Simulation summary

antipolar orthorhombic (Pbca) ZrO2 with Ga on 12.5% of the cation sites and Nb on 12.5% of the cation sites, stress-free, one quasi-random Zr24Ga4Nb4O64 cell by DFT-LDA (remark: not checked against measurements) -> ΔE vs. monoclinic (P2_1/c) 52.8 meV per formula unit